Relaxed structures from a DFT study of the aqueous cleavage of the Ti-N bond of TiF3-NHTi(OH)3 (a cluster model of the oxidised surface of a nitride of Ti) by acid hydrolysis with H3O⁺; 3 further explicit waters, hydrolysis

They can include metastable forms and fragments. Learned potentials proposed many of the starting structures.

The reactants' complex (3 F, 13 H, 1 N, 7 O and 2 Ti atoms, charge +1, singlet), relaxed in B3LYP-D4 in a continuum of water:
26
pbc="F F F"
O 0.809 -2.32 -2.325
Ti 0.676 -0.818 -1.316
O 0.471 0.456 -2.645
O 2.091 -0.024 -0.473
N -1.164 -0.234 -0.573
Ti -1.44 1.568 0.582
F -1.305 3.259 1.224
F -3.046 1.769 -0.21
F -2.035 0.677 2.022
O -0.417 2.387 -1.056
O 0.47 1.173 1.396
O 0.562 -1.103 2.811
O 0.648 -2.199 0.335
H 0.691 -2.304 -3.29
H -0.144 0.364 -3.392
H 2.889 -0.465 -0.139
H -1.81 -0.149 -1.366
H -0.021 1.8 -1.761
H 0.169 3.151 -0.929
H -1.55 -0.974 0.023
H 1.206 0.984 0.767
H 0.488 0.402 2.026
H 1.324 -1.263 3.391
H -0.221 -1.325 3.342
H 0.046 -2.959 0.289
H 0.612 -1.854 1.266

The products' complex (3 F, 13 H, 1 N, 7 O and 2 Ti atoms, charge +1, singlet), relaxed in B3LYP-D4 in a continuum of water:
26
pbc="F F F"
O 1.198 0.69 -1.643
Ti -0.388 1.496 -1.27
O -0.548 3.235 -1.678
O -1.578 0.345 -0.497
N -1.171 0.962 -3.216
Ti 1.327 -1.65 1.686
F 1.387 -3.467 1.438
F 0.573 -0.021 2.259
F 2.758 -1.569 2.806
O 2.073 -1.069 0.19
O -0.617 -1.846 0.735
O 0.116 -2.326 3.535
O 0.155 2.044 0.701
H 1.923 1.12 -2.13
H -2.428 0.629 -0.12
H -0.983 -1.043 0.277
H -1.15 -0.05 -3.37
H 1.766 -0.431 -0.51
H -0.692 -2.579 0.104
H -2.145 1.262 -3.325
H -0.639 1.396 -3.977
H -1.254 3.842 -1.398
H -0.261 -3.219 3.48
H -0.623 -1.747 3.78
H 0.339 1.297 1.327
H 0.864 2.698 0.813

The reactants' complex (3 F, 13 H, 1 N, 7 O and 2 Ti atoms, charge +1, singlet), relaxed in B3LYP-D4 in a continuum of water:
26
pbc="F F F"
O -1.821 -0.712 0.017
Ti -0.02 -1.025 0.492
O 0.631 -1.655 -0.895
O -0.627 -2.803 1.585
N 0.572 0.976 0.141
Ti 0.33 2.12 -1.624
F -0.555 3.417 -0.75
F 0.029 2.563 -3.366
F 1.964 2.861 -1.468
O 1.217 0.379 -2.453
O -1.523 1.11 -1.81
O 1.701 -1.302 1.738
O -0.618 -0.106 2.761
H -2.429 -0.407 0.711
H -1.332 -3.331 1.175
H 0.073 -3.43 1.833
H 0.171 1.558 0.885
H 1.067 0.217 -3.398
H 1.039 -0.48 -1.968
H 1.585 0.996 0.307
H -1.74 0.387 -1.137
H -1.743 0.76 -2.688
H 2.585 -1.27 1.337
H 1.744 -0.802 2.571
H -1.136 0.715 2.745
H -1.165 -0.736 3.257
